First-principles data

initially bare MgO(100), with O replaced by 2 F at 5.7 per nm², recoil ejection of Mg from the surface, single MD trajectory, 13.92 eV outward normal recoil of Mg (3 Mg-O, 2 Mg-F surface bonds, depth 2.27 Å below the top atom), cell area 1.41 nm², 0 K / r²SCAN molecular dynamics / rise of the Mg (at 51.69 fs): 3.55 Å / rise of the Mg (at 65.86 fs): 4.07 Å / rise of the Mg (at 82.29 fs): 4.58 Å / rise of the Mg (at 100 fs): 5.08 Å / rise of the Mg (at 118 fs): 5.56 Å